| crystal | space group | method | in-plane strain for the best simple symmetry-conserving match to (001)-oriented MgAl2O4 [%] |
|---|---|---|---|
| Co2FeAl | Fm-3m | r²SCAN | 1.0 |